| compound | case | functional | remark | impurity–vacancy binding energy with a neighboring V_Zr (positive values mean attraction) [eV] | activation barrier for a jump into an adjacent vacant Zr site [eV] |
|---|---|---|---|---|---|
| Ta on Zr's site in amorphous Ni50Zr50 | mean over sites | RPBE on r2SCAN geometries | not checked against measurements; a learned potential made the glass; only 1 site gave a value; sites were chosen for an easy hop of the host's atom | -0.10 | 0.62 |